Q: What does DD-PBE0 on HSE06 geometries give for Tc substituting for Sn in rutile SnO2 (P42/mnm, no. 136) (charge 0, spin 3/2, about D2h symmetry, nucleus: Sn with 6 O at 2.06 to 2.07 Å, 3.71 Å from the atom with the most spin, mean of 4 alike, the higher in isotropic coupling's size of 2 such) (remark: the isotropic part lacks core polarization)?
A: The Fermi contact term of the ¹¹⁹Sn hyperfine interaction is -35.2 MHz and the A_dip(¹¹⁹Sn) (A∥ = A_iso + 2A_dip) is -1.43 MHz.